crystal, space group, system, functional, remark, result
(100)-oriented Ag2Mg5Ca surface, #71, d_slab = 7.2 Å, DFT (r2SCAN), -, mean density of states in a window of roughly ±0.2 eV centred on E_F 0.528 states/eV per atom
(100)-oriented AlGa2Ru3 surface, #65, d_slab = 6.3 Å, DFT-PBEsol, -, mean density of states in a window of roughly ±0.2 eV centred on E_F 1.053 states/eV per atom
Cr3Rh4, C2/m, "(001) surface, 11.6 Å film", WC, -, mean density of states in a window of roughly ±0.2 eV centred on E_F 1.300 states/eV per atom
NiBaGe, #129, -, DFT-PBEsol, -, mean density of states in a window of roughly ±0.2 eV centred on E_F 0.779 states/eV per atom; modulus of rigidity (Hill average) 13.63 GPa; E_Hill 34.07 GPa; single-crystal elastic constant C11 76.39 GPa; single-crystal elastic constant C12 2.74 GPa; single-crystal elastic constant C13 12.30 GPa
Al2CoHf, #63, -, DFT (r2SCAN), -, mean density of states in a window of roughly ±0.2 eV centred on E_F 0.452 states/eV per atom
Al3TaTi2, #65, -, MS-B86bl, -, mean density of states in a window of roughly ±0.2 eV centred on E_F 0.631 states/eV per atom
SrCa2Zn2Si2, R-3m, -, DFT-PBEsol, -, mean density of states in a window of roughly ±0.2 eV centred on E_F 0.420 states/eV per atom; modulus of rigidity (Hill average) 26.65 GPa; E_Hill 65.33 GPa; single-crystal elastic constant C11 117.7 GPa; single-crystal elastic constant C12 19.03 GPa; single-crystal elastic constant C13 14.99 GPa
BiZrY, #129, -, rev-vdW-DF2, -, mean density of states in a window of roughly ±0.2 eV centred on E_F 0.907 states/eV per atom
VGeSb, -, "(100) film, about 7 Å thick (on the ordered crystal's own axes)", hybrid DFT (HSE06), -, mean density of states in a window of roughly ±0.2 eV centred on E_F 0.212 states/eV per atom; electron spin polarization in an energy window around E_F -61.25 %; largest local magnetic moment (spin contribution) 2.080 μB
CoZr2Ge2, #12, -, DFT (r2SCAN), -, mean density of states in a window of roughly ±0.2 eV centred on E_F 0.617 states/eV per atom
GaCu2Y2, #65, -, hybrid DFT (HSE06), -, mean density of states in a window of roughly ±0.2 eV centred on E_F 0.437 states/eV per atom
PtRh4, #87, -, hybrid DFT (HSE06), -, mean density of states in a window of roughly ±0.2 eV centred on E_F 0.959 states/eV per atom
(100)-oriented ordered PdGe0.5Si0.5 surface, #4, d_slab = 9.8 Å, BLYP, -, mean density of states in a window of roughly ±0.2 eV centred on E_F 0.314 states/eV per atom
(110)-oriented CoFeTaTi surface, #216, d_slab = 4.2 Å, DFT-PBEsol, -, mean density of states in a window of roughly ±0.2 eV centred on E_F 1.000 states/eV per atom; largest local magnetic moment (spin contribution) 0.000 μB
(100)-oriented BiSn3Au6 surface, #36, d_slab = 9.3 Å, HLE17, -, mean density of states in a window of roughly ±0.2 eV centred on E_F 0.317 states/eV per atom
(110)-oriented CuIrTi4 surface, #123, d_slab = 4.2 Å, MGGAC, -, mean density of states in a window of roughly ±0.2 eV centred on E_F 1.249 states/eV per atom
GaAg8, #139, -, DFT (r2SCAN), -, mean density of states in a window of roughly ±0.2 eV centred on E_F 0.259 states/eV per atom
BaRhIn2, Cmcm, -, DFT (r2SCAN), -, mean density of states in a window of roughly ±0.2 eV centred on E_F 0.478 states/eV per atom
(10-10)-oriented RhCrAs surface, #189, d_slab = 16.6 Å, AM05, not the ground state, mean density of states in a window of roughly ±0.2 eV centred on E_F 0.799 states/eV per atom; electron spin polarization in an energy window around E_F 40.97 %; largest local magnetic moment (spin contribution) 3.657 μB
(010)-oriented Cu4Au surface, #71, d_slab = 5.3 Å, DFT (LDA), -, mean density of states in a window of roughly ±0.2 eV centred on E_F 0.297 states/eV per atom
Al5AgCo4, #123, -, DFT (r2SCAN), -, mean density of states in a window of roughly ±0.2 eV centred on E_F 0.449 states/eV per atom
BaCaZn, I4mm, -, DFT (r2SCAN), -, mean density of states in a window of roughly ±0.2 eV centred on E_F 0.983 states/eV per atom; average electron speed at the Fermi level 3.576 10⁵ m/s
(010)-oriented Rh2B surface, #62, d_slab = 5.7 Å, DFT-PBEsol, -, mean density of states in a window of roughly ±0.2 eV centred on E_F 1.157 states/eV per atom
(010)-oriented PdTa5 surface, #65, d_slab = 20.2 Å, BEEF-vdW, -, mean density of states in a window of roughly ±0.2 eV centred on E_F 1.029 states/eV per atom
Al2Ni, #139, -, mBEEF, -, mean density of states in a window of roughly ±0.2 eV centred on E_F 0.379 states/eV per atom
(10-10)-oriented GaPd2Sc surface, #194, d_slab = 7.4 Å, optB88-vdW, -, mean density of states in a window of roughly ±0.2 eV centred on E_F 0.671 states/eV per atom
(101)-oriented Ti3Sb surface, #140, d_slab = 9.3 Å, DFT (r2SCAN), -, mean density of states in a window of roughly ±0.2 eV centred on E_F 0.970 states/eV per atom
(001)-oriented Sc3Te4 surface, #12, d_slab = 12.6 Å, DFT (r2SCAN), -, mean density of states in a window of roughly ±0.2 eV centred on E_F 0.523 states/eV per atom
Mg4RhNi, P4/mmm, -, hybrid DFT (HSE06), doubtful, mean density of states in a window of roughly ±0.2 eV centred on E_F 0.327 states/eV per atom
(110)-oriented In2Ag8Mg surface, #12, d_slab = 8.1 Å, DFT (r2SCAN), -, mean density of states in a window of roughly ±0.2 eV centred on E_F 0.306 states/eV per atom
Hf2RuZn, P4/mmm, "(110) surface, 13.6 Å film", DFT (r2SCAN), -, mean density of states in a window of roughly ±0.2 eV centred on E_F 0.475 states/eV per atom
AlHf2C MAX phase, -, -, HSEsol, -, mean density of states in a window of roughly ±0.2 eV centred on E_F 0.238 states/eV per atom